First-principles data

| Crystal | Space group | Functional | Calculated smallest direct gap [eV] | Hole mass (harmonic mean over directions) [m_e] |
|---|---|---|---|---|
| ordered FrNa0.5Li0.5S | P-4m2, tetragonal | HSE06 | 3.134 | 1.236 |